Relaxed structures from a DFT study of a Si dangling bond (backed by one Ge, one O and one Si) near the interface of SiO2 on Si0.5Ge0.5(001) strained to Si

They can include metastable forms and reference structures, such as a clean host or a free molecule. Learned potentials proposed many of the starting structures, and made any amorphous part.

A reaction's end (Ge44H8O69Si89), relaxed in r2SCAN:
210
Lattice="10.8886 0 0 0 10.8886 0 0.5626 0.159 30.5215" pbc="T T T"
O 2.903 8.168 0.132
O 8.418 2.693 0.249
Si 4.417 4.191 0.622
Si 1.714 7.107 0.565
Si 7.316 1.562 0.747
Si 3.975 9.311 0.659
Si 1.393 1.098 0.762
Si 7.537 7.321 0.792
Si 9.156 9.093 0.764
Si 9.455 3.83 0.863
Si 2.817 5.418 1.864
Ge 5.723 2.797 2.027
Ge 0.155 8.211 1.975
Ge 5.66 8.217 1.955
Ge 0.182 2.637 2.101
Si 8.304 5.475 2.071
Si 2.819 10.762 2.11
Si 8.299 10.832 2.109
Ge 4.221 6.77 3.318
Ge 4.227 1.376 3.357
Si 1.562 4.082 3.384
Ge 9.67 1.287 3.516
Si 6.999 4.134 3.504
Ge 9.73 6.783 3.455
Si 1.485 9.477 3.509
Si 6.906 9.56 3.488
Si 8.345 2.748 4.848
Si 2.905 2.76 4.789
Si 2.892 8.132 4.797
Si 8.323 8.196 4.807
Ge 0.193 5.377 4.859
Ge 5.551 5.426 4.852
Ge 0.144 10.813 4.933
Ge 5.546 10.893 4.875
Ge 1.563 1.376 6.226
Ge 6.988 1.379 6.25
Ge 6.986 6.819 6.226
Si 4.172 9.504 6.232
Si 4.199 4.072 6.255
Si 9.675 4.055 6.261
Ge 1.583 6.778 6.251
Si 9.621 9.487 6.287
Si 8.313 5.402 7.622
Ge 0.163 8.162 7.648
Ge 5.592 8.205 7.644
Si 2.852 10.849 7.634
Ge 0.172 2.732 7.671
Ge 5.607 2.763 7.658
Si 2.88 5.395 7.676
Si 8.298 10.856 7.663
Ge 4.196 1.353 9.02
Ge 9.658 6.762 9.037
Ge 9.646 1.342 9.076
Si 1.551 4.062 9.076
Si 6.997 4.091 9.065
Ge 4.217 6.801 9.071
Si 1.523 9.523 9.054
Si 6.957 9.539 9.069
Si 8.309 8.161 10.405
Si 2.899 2.731 10.459
Si 8.316 2.751 10.479
Ge 5.616 5.411 10.482
Ge 11.038 5.377 10.463
Si 2.865 8.203 10.459
Ge 11.035 10.835 10.486
Ge 5.559 10.886 10.458
Si 9.604 9.475 11.825
Ge 1.571 1.348 11.866
Ge 6.922 1.399 11.88
Si 4.231 4.066 11.875
Si 9.67 4.062 11.895
Ge 1.548 6.775 11.851
Ge 7.016 6.809 11.88
Si 4.177 9.566 11.867
Ge 10.965 8.11 13.216
Ge 5.594 8.241 13.209
Si 8.226 10.8 13.179
Ge 11.077 2.722 13.273
Si 2.917 5.408 13.26
Si 8.349 5.41 13.299
Si 2.872 10.88 13.335
Ge 5.57 2.79 13.381
Ge 9.608 1.243 14.509
Ge 4.273 6.846 14.63
Si 1.462 9.436 14.563
Si 1.598 4.073 14.661
Si 6.921 9.536 14.679
Ge 4.18 1.392 14.83
Si 7.026 4.143 14.753
Ge 9.649 6.775 14.77
Si 10.94 10.716 15.866
Si 8.38 2.653 15.975
Si 2.804 8.16 15.973
Ge 11.135 5.381 16.102
Ge 5.822 5.708 16.127
Si 8.274 8.234 16.088
Si 3.03 2.992 16.223
Ge 5.623 10.883 16.186
O 1.091 0.887 16.564
Si 10.087 3.602 17.254
Si 7.322 1.16 17.431
Si 4.239 4.598 17.363
Si 1.835 6.575 17.406
Si 3.978 9.598 17.359
Si 9.448 9.749 17.378
Si 0.814 1.994 17.716
O 2.308 2.646 17.715
Ge 6.952 7.18 17.779
O 3.075 5.629 17.919
O 8.419 10.923 17.924
H 3.064 10.549 18.052
O 5.025 3.965 18.641
H 9.663 3.991 18.611
O 6.82 2.002 18.738
O 1.121 7.201 18.729
O 10.007 8.956 18.705
Si 5.341 8.55 18.886
O 11.231 1.182 19.035
Si 6.336 3.402 19.392
O 7.56 4.475 19.422
O 9.604 6.411 19.482
Si 10.647 7.665 19.458
Si 8.02 6.028 19.66
O 5.94 9.849 19.721
O 4.76 7.526 20.039
Si 10.935 1.231 20.62
O 5.866 3.116 20.895
O 9.342 1.177 20.972
O 11.052 8.136 20.952
O 0.679 2.608 21.148
O 7.74 6.33 21.245
Si 5.64 10.416 21.214
O 4.651 0.801 21.269
O 0.712 10.779 21.258
O 3.265 2.985 21.498
Si 4.56 7.681 21.644
Si 4.719 2.352 21.733
O 7.042 10.9 21.829
O 1.592 4.978 21.877
Si 10.939 9.443 21.9
Si 1.786 3.36 22.045
O 3.032 7.287 21.994
O 4.929 9.213 22.044
Si 8.597 0.264 22.099
O 9.357 9.723 22.144
O 5.516 6.689 22.479
Si 7.011 6.123 22.685
Si 2.322 6.083 22.807
O 6.975 4.567 23.152
O 5.203 2.527 23.27
O 0.784 9.171 23.304
O 8.728 0.997 23.525
O 1.52 2.842 23.55
O 3.466 5.258 23.604
O 1.321 6.686 23.915
O 7.707 6.987 23.867
Si 6.189 3.508 24.107
H 1.952 3.265 24.299
Si 0.665 8.055 24.463
O 10.02 7.749 24.78
Si 8.097 1.23 24.985
O 7.193 2.572 24.956
Si 3.906 5.141 25.144
O 5.31 4.357 25.169
Si 8.578 7.221 25.211
O 7.222 10.812 25.425
O 2.709 4.268 25.814
O 4.058 6.598 25.813
O 1.386 8.58 25.792
O 9.342 1.486 25.98
O 8.703 5.797 25.994
O 7.956 8.364 26.189
O 5.447 8.856 26.185
H 2.812 10.598 26.346
Si 6.893 9.569 26.421
O 0.787 2.682 26.676
Si 4.571 7.682 26.901
Si 2.157 9.425 26.933
Si 10.174 2.232 27.133
Si 2.04 3.6 27.125
O 9.409 3.626 27.511
Si 9.01 5.208 27.474
O 3.284 8.416 27.559
O 3.174 2.678 27.813
O 5.372 4.19 27.907
O 6.905 10.187 27.927
O 5.461 6.868 27.995
O 1.628 4.795 28.126
O 10.24 6.1 28.084
O 1.101 9.927 28.054
O 10.312 1.118 28.32
O 5.408 1.49 28.275
O 7.669 5.396 28.352
Si 4.617 2.879 28.507
Si 6.08 5.491 28.592
Si 6.186 0.265 29.01
Si 0.59 5.64 29.032
Si 11.024 10.739 29.064
H 0.631 2.649 29.384
H 1.358 2.756 29.447
O 1.456 6.82 29.724
O 9.928 9.719 29.701
O 7.307 0.949 29.948
H 7.812 7.247 29.882
O 5.134 10.272 29.878
O 4.428 3.226 30.078
O 10.801 4.744 30.179
O 5.796 5.435 30.197
O 0.967 0.328 30.364
H 2.834 1.971 30.371

A reaction's end (Ge44H8O69Si89), relaxed in r2SCAN:
210
Lattice="10.8886 0 0 0 10.8886 0 0.5626 0.159 30.5215" pbc="T T T"
O 2.865 8.166 0.119
O 8.369 2.668 0.243
Si 4.408 4.17 0.6
Si 1.695 7.095 0.583
Si 3.937 9.319 0.624
Si 1.303 1.194 0.7
Si 9.126 9.096 0.745
Si 7.282 1.538 0.762
Si 9.433 3.784 0.837
Si 7.495 7.341 0.768
H 3.065 2.376 1.578
H 2.577 2.954 1.592
Si 2.813 5.429 1.87
Ge 5.622 8.232 1.945
Ge 5.707 2.784 2.042
Si 8.302 5.487 2.005
Ge 0.128 8.224 1.959
Si 2.804 10.837 2.027
Si 8.28 10.819 2.118
Ge 0.095 2.635 2.166
Ge 4.209 6.777 3.32
Ge 4.244 1.338 3.391
Si 1.517 4.105 3.397
Ge 9.71 6.781 3.433
Si 1.477 9.526 3.447
Si 7.008 4.146 3.472
Si 6.887 9.546 3.491
Ge 9.622 1.262 3.558
Si 2.887 2.758 4.774
Ge 5.553 5.428 4.835
Si 2.873 8.167 4.763
Si 8.309 8.183 4.799
Si 8.318 2.757 4.856
Ge 0.165 5.399 4.869
Ge 0.142 10.805 4.935
Ge 5.553 10.87 4.906
Ge 1.552 1.381 6.223
Si 4.187 4.075 6.235
Ge 1.568 6.811 6.233
Ge 6.973 6.817 6.226
Si 4.154 9.498 6.239
Ge 6.973 1.39 6.264
Si 9.658 4.06 6.264
Si 9.61 9.481 6.279
Si 8.297 5.403 7.627
Ge 5.577 8.2 7.646
Si 2.838 10.853 7.634
Ge 0.159 2.736 7.668
Ge 5.581 2.77 7.66
Si 2.869 5.411 7.651
Ge 0.147 8.169 7.652
Si 8.294 10.859 7.658
Ge 4.181 1.355 9.022
Ge 9.648 6.762 9.038
Ge 9.639 1.344 9.075
Si 1.545 4.074 9.061
Si 6.981 4.092 9.066
Ge 4.204 6.797 9.07
Si 1.511 9.528 9.055
Si 6.947 9.542 9.061
Si 8.3 8.166 10.403
Si 2.886 2.741 10.454
Si 8.305 2.751 10.476
Ge 5.604 5.412 10.484
Ge 11.032 5.379 10.46
Si 2.855 8.205 10.456
Ge 11.027 10.841 10.489
Ge 5.551 10.888 10.454
Ge 1.54 6.777 11.85
Si 9.596 9.478 11.825
Ge 1.563 1.356 11.865
Ge 6.914 1.401 11.88
Si 4.221 4.067 11.876
Si 9.662 4.064 11.89
Ge 7.007 6.813 11.877
Si 4.17 9.568 11.863
Ge 10.96 8.114 13.215
Ge 5.587 8.244 13.207
Si 8.218 10.803 13.179
Ge 11.069 2.727 13.273
Si 2.909 5.412 13.261
Si 8.342 5.413 13.294
Si 2.867 10.885 13.331
Ge 5.562 2.791 13.381
Ge 9.602 1.245 14.508
Ge 4.269 6.849 14.63
Si 1.458 9.44 14.561
Si 1.592 4.076 14.661
Si 7.02 4.146 14.75
Si 6.915 9.539 14.679
Ge 4.174 1.392 14.831
Ge 9.644 6.777 14.767
Si 10.936 10.719 15.865
Si 8.375 2.656 15.973
Si 2.804 8.166 15.974
Ge 11.13 5.385 16.101
Ge 5.818 5.71 16.126
Si 8.27 8.236 16.085
Si 3.025 2.994 16.223
Ge 5.618 10.885 16.188
O 1.085 0.89 16.564
Si 10.082 3.606 17.251
Si 7.319 1.163 17.43
Si 4.236 4.599 17.363
Si 1.834 6.578 17.402
Si 3.978 9.598 17.368
Si 9.444 9.752 17.377
Si 0.808 1.998 17.715
O 2.302 2.65 17.715
Ge 6.952 7.181 17.777
O 3.072 5.631 17.917
O 8.416 10.926 17.922
H 3.062 10.549 18.059
O 5.022 3.966 18.642
H 9.658 3.992 18.609
O 6.817 2.004 18.738
O 1.121 7.207 18.725
O 10.004 8.959 18.703
Si 5.348 8.552 18.893
O 11.221 1.189 19.034
Si 6.333 3.403 19.392
O 7.557 4.476 19.421
O 9.607 6.412 19.477
Si 10.648 7.667 19.455
Si 8.024 6.028 19.657
O 5.952 9.847 19.73
O 4.775 7.524 20.046
Si 10.941 1.236 20.622
O 5.866 3.117 20.896
O 11.057 8.138 20.948
O 9.352 1.183 20.992
O 0.693 2.612 21.144
O 7.751 6.328 21.244
Si 5.658 10.412 21.226
O 0.722 10.781 21.25
O 4.665 0.794 21.28
O 3.275 2.978 21.521
Si 4.732 2.346 21.744
Si 4.579 7.675 21.653
O 7.057 10.9 21.843
O 1.603 4.981 21.88
Si 10.954 9.445 21.896
O 3.049 7.286 22.001
Si 8.612 0.263 22.117
Si 1.792 3.361 22.052
O 4.953 9.204 22.056
O 9.374 9.723 22.151
O 5.531 6.676 22.484
Si 7.028 6.11 22.684
Si 2.335 6.083 22.812
O 7.002 4.551 23.145
O 5.23 2.515 23.278
O 0.811 9.172 23.293
O 8.75 0.985 23.549
O 1.508 2.848 23.555
O 3.478 5.251 23.601
O 1.341 6.69 23.925
O 7.724 6.965 23.872
Si 6.218 3.499 24.109
H 1.952 3.264 24.302
Si 0.68 8.064 24.459
O 10.03 7.766 24.759
Si 8.112 1.217 25.007
O 7.221 2.569 24.969
Si 3.923 5.13 25.139
O 5.338 4.363 25.158
Si 8.601 7.218 25.207
O 7.219 10.804 25.428
O 2.735 4.238 25.801
O 4.056 6.587 25.813
O 1.382 8.6 25.794
O 9.349 1.44 26.025
O 8.761 5.807 26.006
O 7.963 8.353 26.181
O 5.448 8.845 26.188
Si 6.898 9.554 26.418
H 2.816 10.605 26.375
O 0.798 2.668 26.673
Si 4.566 7.673 26.901
Si 2.154 9.429 26.947
Si 2.074 3.558 27.11
Si 10.189 2.227 27.151
O 9.4 3.61 27.493
Si 9.023 5.193 27.483
O 3.277 8.406 27.559
O 3.203 2.621 27.778
O 5.373 4.177 27.878
O 6.928 10.159 27.928
O 5.454 6.855 27.993
O 1.678 4.74 28.128
O 1.097 9.927 28.072
O 5.451 1.472 28.236
O 10.253 6.035 28.154
O 7.666 5.389 28.334
O 10.373 1.174 28.379
Si 4.642 2.849 28.474
Si 6.077 5.474 28.575
Si 6.186 0.236 28.995
Si 0.621 5.53 29.055
Si 11.014 10.738 29.081
O 9.89 9.725 29.679
O 1.435 6.727 29.776
O 5.102 10.243 29.823
H 7.761 7.276 29.858
O 7.278 0.9 29.977
O 4.462 3.183 30.045
O 10.905 4.492 30.125
H 2.461 2.176 30.165
O 5.795 5.408 30.179
O 0.922 0.281 30.417

A reaction's end (Ge44H8O69Si89), relaxed in r2SCAN:
210
Lattice="10.8886 0 0 0 10.8886 0 0.5626 0.159 30.5215" pbc="T T T"
O 2.899 8.171 0.139
O 8.406 2.686 0.271
Si 4.404 4.163 0.625
Si 1.716 7.102 0.587
Si 1.307 1.219 0.68
Si 3.985 9.311 0.657
Si 7.313 1.557 0.773
Si 7.504 7.347 0.788
Si 9.13 9.107 0.772
Si 9.469 3.8 0.863
Si 2.811 5.404 1.873
Ge 5.727 2.807 2.039
Si 8.323 5.499 2.02
Ge 0.15 8.238 1.962
Ge 5.635 8.214 1.991
Si 2.821 10.882 1.987
Si 8.283 10.828 2.141
Ge 0.122 2.62 2.174
Ge 4.209 6.755 3.333
Ge 4.224 1.393 3.353
Si 1.545 4.079 3.394
Ge 9.729 6.8 3.439
Si 1.504 9.558 3.428
Si 7.025 4.157 3.481
Si 6.889 9.558 3.51
Ge 9.633 1.269 3.572
Si 2.901 2.768 4.793
Ge 5.565 5.427 4.849
Si 2.881 8.178 4.752
Si 8.322 8.197 4.81
Si 8.328 2.765 4.865
Ge 0.182 5.393 4.854
Ge 0.16 10.809 4.936
Ge 5.531 10.905 4.879
Ge 1.561 1.385 6.23
Ge 1.576 6.816 6.222
Ge 6.985 6.825 6.231
Si 4.16 9.513 6.228
Ge 6.969 1.396 6.257
Si 4.203 4.08 6.251
Si 9.672 4.07 6.265
Si 9.626 9.488 6.285
Si 8.309 5.41 7.63
Ge 5.585 8.216 7.639
Si 2.846 10.855 7.638
Ge 0.168 2.744 7.671
Ge 5.593 2.772 7.671
Si 2.877 5.424 7.651
Ge 0.159 8.168 7.653
Si 8.298 10.868 7.652
Ge 4.188 1.357 9.027
Ge 9.657 6.767 9.043
Ge 9.642 1.351 9.073
Si 1.554 4.083 9.063
Si 6.993 4.097 9.07
Ge 4.213 6.811 9.067
Si 1.518 9.529 9.057
Si 6.957 9.55 9.061
Si 8.306 8.171 10.403
Si 2.894 2.746 10.455
Si 8.314 2.756 10.481
Ge 5.611 5.421 10.482
Ge 11.04 5.382 10.464
Si 2.863 8.21 10.461
Ge 11.03 10.844 10.486
Ge 5.559 10.891 10.458
Si 9.602 9.482 11.826
Ge 1.568 1.359 11.864
Ge 6.921 1.404 11.883
Si 4.228 4.074 11.876
Si 9.67 4.067 11.895
Ge 1.547 6.78 11.854
Ge 7.014 6.817 11.879
Si 4.177 9.572 11.868
Ge 10.964 8.116 13.217
Ge 5.592 8.245 13.212
Si 8.224 10.805 13.181
Ge 11.076 2.728 13.276
Si 2.916 5.413 13.265
Si 8.348 5.417 13.297
Si 2.871 10.889 13.332
Ge 5.568 2.796 13.381
Ge 9.608 1.246 14.51
Ge 4.274 6.849 14.636
Si 1.464 9.442 14.562
Si 1.599 4.076 14.666
Si 6.922 9.539 14.682
Ge 4.179 1.397 14.831
Si 7.026 4.148 14.752
Ge 9.649 6.779 14.771
Si 10.94 10.719 15.867
Si 8.381 2.658 15.974
Si 2.807 8.167 15.976
Ge 11.134 5.385 16.105
Ge 5.822 5.707 16.131
Si 8.274 8.235 16.092
Si 3.029 2.994 16.231
Ge 5.624 10.889 16.184
O 1.089 0.892 16.563
Si 10.086 3.604 17.258
Si 7.323 1.164 17.429
Si 4.239 4.599 17.371
Si 1.836 6.58 17.407
Si 3.984 9.604 17.363
Si 9.448 9.752 17.382
Si 0.811 1.994 17.72
O 2.305 2.647 17.721
Ge 6.954 7.177 17.784
O 3.075 5.633 17.921
O 8.419 10.927 17.924
H 3.07 10.555 18.057
H 9.656 3.993 18.613
O 6.818 2.006 18.734
O 5.022 3.972 18.655
O 1.121 7.207 18.73
O 10.005 8.959 18.71
Si 5.345 8.55 18.887
O 11.228 1.172 19.034
Si 6.332 3.399 19.401
O 7.555 4.473 19.44
O 9.607 6.41 19.482
Si 10.648 7.666 19.461
Si 8.024 6.026 19.669
O 5.955 9.835 19.735
O 4.747 7.524 20.029
Si 10.94 1.217 20.621
O 5.865 3.092 20.901
O 9.349 1.16 20.983
O 11.053 8.132 20.956
O 0.684 2.594 21.146
Si 5.662 10.39 21.235
O 4.668 0.77 21.297
O 7.758 6.329 21.258
O 0.726 10.769 21.259
O 3.271 2.945 21.513
Si 4.561 7.658 21.637
Si 4.73 2.325 21.75
O 1.617 4.959 21.843
Si 10.958 9.436 21.91
O 7.061 10.876 21.853
Si 1.793 3.343 22.041
O 3.03 7.28 21.994
Si 8.614 0.255 22.122
O 4.957 9.178 22.059
O 9.381 9.72 22.176
O 5.504 6.634 22.446
Si 7.004 6.093 22.68
Si 2.322 6.064 22.791
O 6.991 4.532 23.136
O 5.213 2.51 23.287
O 0.818 9.152 23.307
O 8.745 1.004 23.541
O 1.509 2.852 23.553
O 3.464 5.251 23.602
O 1.29 6.643 23.882
O 7.647 6.948 23.896
Si 6.204 3.495 24.113
H 1.959 3.271 24.294
Si 0.639 8.011 24.436
O 9.976 7.74 24.683
Si 8.111 1.226 25.003
O 7.206 2.569 24.976
Si 3.918 5.144 25.138
O 5.332 4.374 25.159
Si 8.565 7.208 25.201
O 7.225 10.804 25.415
O 2.736 4.252 25.81
O 4.057 6.606 25.802
O 1.316 8.467 25.811
O 9.349 1.465 26.016
O 8.752 5.813 26.021
O 7.958 8.356 26.18
O 5.444 8.866 26.227
H 2.66 10.546 26.27
Si 6.904 9.566 26.421
O 0.796 2.688 26.692
Si 4.546 7.687 26.909
Si 2.065 9.375 26.919
Si 2.073 3.58 27.121
Si 10.181 2.244 27.155
O 9.389 3.623 27.508
Si 9.01 5.207 27.502
O 3.243 8.418 27.545
O 3.205 2.647 27.797
O 5.374 4.166 27.921
O 6.973 10.194 27.918
O 5.416 6.853 28.007
O 0.979 9.864 28.025
O 1.678 4.769 28.13
O 10.242 6.045 28.179
O 5.448 1.467 28.292
O 7.65 5.412 28.349
O 10.356 1.18 28.372
H 3.034 0.5 28.542
Si 4.637 2.846 28.52
Si 6.06 5.483 28.597
H 3.243 10.806 28.943
Si 6.242 0.242 29.015
Si 0.625 5.554 29.066
Si 10.988 10.738 29.068
O 9.864 9.757 29.713
O 1.447 6.754 29.774
H 7.757 7.292 29.879
O 5.244 10.186 29.876
O 7.339 0.94 29.964
O 4.433 3.165 30.098
O 10.934 4.516 30.149
H 2.426 2.292 30.205
O 5.772 5.413 30.2
O 0.952 0.302 30.366

A reaction's end (Ge44H8O69Si89), relaxed in r2SCAN:
210
Lattice="10.8886 0 0 0 10.8886 0 0.5626 0.159 30.5215" pbc="T T T"
O 2.902 8.166 0.134
O 8.417 2.691 0.251
Si 4.415 4.191 0.623
Si 1.713 7.105 0.567
Si 7.315 1.56 0.748
Si 3.974 9.308 0.66
Si 1.393 1.094 0.762
Si 7.537 7.319 0.793
Si 9.154 9.091 0.765
Si 9.454 3.828 0.863
Si 2.817 5.417 1.867
Ge 5.72 2.795 2.026
Ge 0.154 8.21 1.976
Ge 5.659 8.215 1.957
Ge 0.183 2.635 2.101
Si 8.304 5.473 2.072
Si 2.819 10.759 2.111
Si 8.298 10.83 2.111
Ge 4.22 6.768 3.321
Ge 4.226 1.374 3.358
Si 1.562 4.08 3.386
Ge 9.67 1.285 3.516
Si 6.998 4.132 3.504
Ge 9.729 6.781 3.456
Si 1.484 9.475 3.51
Si 6.905 9.559 3.49
Si 8.344 2.746 4.848
Si 2.904 2.758 4.79
Si 2.891 8.13 4.799
Si 8.323 8.194 4.808
Ge 0.192 5.375 4.86
Ge 5.551 5.424 4.853
Ge 0.144 10.812 4.934
Ge 5.545 10.891 4.876
Ge 1.562 1.374 6.227
Ge 6.985 6.817 6.227
Si 4.171 9.502 6.233
Ge 6.988 1.377 6.25
Si 4.199 4.07 6.256
Si 9.674 4.053 6.261
Ge 1.582 6.776 6.252
Si 9.62 9.486 6.288
Si 8.312 5.4 7.623
Ge 0.162 8.161 7.649
Ge 5.591 8.204 7.645
Si 2.851 10.847 7.635
Ge 0.171 2.731 7.672
Ge 5.606 2.761 7.659
Si 2.879 5.393 7.677
Si 8.298 10.854 7.664
Ge 4.195 1.351 9.02
Ge 9.657 6.76 9.038
Ge 9.645 1.341 9.076
Si 1.551 4.061 9.077
Si 6.997 4.089 9.066
Ge 4.216 6.799 9.072
Si 1.522 9.521 9.055
Si 6.956 9.538 9.07
Si 8.309 8.16 10.406
Si 2.898 2.73 10.46
Si 8.316 2.749 10.48
Ge 5.615 5.41 10.482
Ge 11.038 5.375 10.464
Si 2.865 8.202 10.46
Ge 11.034 10.834 10.487
Ge 5.558 10.884 10.459
Si 9.604 9.473 11.826
Ge 1.571 1.346 11.867
Ge 6.921 1.398 11.881
Si 4.23 4.064 11.876
Si 9.669 4.061 11.895
Ge 1.547 6.774 11.852
Ge 7.015 6.807 11.881
Si 4.176 9.565 11.867
Ge 10.965 8.109 13.217
Ge 5.593 8.24 13.209
Si 8.225 10.799 13.18
Ge 11.077 2.721 13.273
Si 2.916 5.407 13.261
Si 8.348 5.409 13.299
Si 2.872 10.879 13.336
Ge 5.57 2.789 13.382
Ge 9.607 1.242 14.51
Ge 4.272 6.845 14.631
Si 1.461 9.435 14.563
Si 1.597 4.072 14.661
Si 6.92 9.536 14.68
Ge 4.18 1.39 14.831
Si 7.025 4.142 14.754
Ge 9.649 6.774 14.77
Si 10.939 10.716 15.867
Si 8.379 2.652 15.976
Si 2.804 8.159 15.974
Ge 11.135 5.38 16.102
Ge 5.821 5.707 16.127
Si 8.274 8.233 16.088
Si 3.03 2.99 16.223
Ge 5.622 10.882 16.188
O 1.09 0.886 16.564
Si 10.087 3.601 17.255
Si 7.322 1.159 17.433
Si 4.239 4.597 17.362
Si 1.835 6.574 17.407
Si 3.978 9.596 17.361
Si 9.447 9.748 17.378
Si 0.813 1.993 17.716
O 2.307 2.646 17.715
Ge 6.951 7.179 17.779
O 3.075 5.628 17.92
O 8.419 10.922 17.925
H 3.063 10.547 18.054
O 5.025 3.962 18.639
H 9.664 3.99 18.612
O 6.82 2 18.74
O 1.12 7.199 18.73
O 10.007 8.955 18.704
Si 5.342 8.549 18.888
O 11.23 1.182 19.035
Si 6.336 3.401 19.392
O 7.56 4.474 19.421
O 9.604 6.41 19.484
Si 10.647 7.664 19.459
Si 8.019 6.027 19.66
O 5.94 9.849 19.721
O 4.765 7.526 20.043
Si 10.933 1.234 20.62
O 5.864 3.119 20.896
O 9.341 1.181 20.974
O 11.052 8.138 20.952
O 0.678 2.611 21.146
O 7.736 6.33 21.244
Si 5.639 10.42 21.213
O 4.649 0.803 21.265
O 0.709 10.782 21.259
O 3.264 2.987 21.499
Si 4.562 7.684 21.648
Si 4.718 2.354 21.732
O 7.04 10.906 21.829
O 1.592 4.982 21.875
Si 10.935 9.445 21.899
Si 1.784 3.363 22.044
O 3.034 7.29 21.995
O 4.928 9.217 22.045
Si 8.595 0.265 22.099
O 9.353 9.723 22.139
O 5.518 6.696 22.487
Si 7.012 6.125 22.686
Si 2.322 6.086 22.807
O 6.972 4.568 23.154
O 5.202 2.527 23.269
O 0.777 9.173 23.305
O 8.728 0.994 23.527
O 1.515 2.847 23.549
O 3.465 5.261 23.604
O 1.32 6.689 23.914
O 7.717 6.986 23.865
Si 6.187 3.507 24.107
H 1.946 3.269 24.299
Si 0.666 8.058 24.465
O 10.024 7.751 24.793
Si 8.095 1.229 24.985
O 7.192 2.572 24.955
Si 3.904 5.141 25.145
O 5.307 4.354 25.169
Si 8.579 7.221 25.214
O 7.218 10.812 25.425
O 2.705 4.267 25.812
O 4.057 6.596 25.816
O 1.395 8.587 25.787
O 9.338 1.484 25.983
O 8.701 5.797 25.997
O 7.953 8.364 26.189
O 5.443 8.855 26.186
Si 6.889 9.569 26.421
H 2.819 10.602 26.359
O 0.785 2.68 26.677
Si 4.57 7.681 26.904
Si 2.16 9.426 26.937
Si 10.172 2.231 27.135
Si 2.038 3.599 27.124
O 9.407 3.625 27.513
Si 9.009 5.207 27.476
O 3.283 8.414 27.564
O 3.173 2.678 27.811
O 5.372 4.189 27.909
O 6.902 10.188 27.927
O 5.462 6.867 27.996
O 1.627 4.795 28.126
O 10.239 6.099 28.087
O 1.099 9.924 28.056
O 10.311 1.116 28.321
O 5.405 1.49 28.281
O 7.668 5.394 28.355
Si 4.614 2.88 28.508
Si 6.08 5.49 28.595
Si 6.184 0.264 29.012
Si 0.589 5.638 29.034
Si 11.022 10.736 29.066
H 0.634 2.653 29.385
H 1.362 2.747 29.449
O 1.456 6.817 29.726
O 9.926 9.717 29.701
O 7.307 0.947 29.949
H 7.811 7.246 29.883
O 5.134 10.27 29.88
O 4.421 3.229 30.079
O 10.8 4.74 30.178
O 5.795 5.434 30.199
O 0.965 0.325 30.366
H 2.837 1.962 30.369
